DFT results

r2SCAN run on B₂Al₈P₂Sb₇As [Pm] finished: energy of mixing from BAl4PSb4 and BAl4PAs4 in the R3m structure = -6.061 meV/atom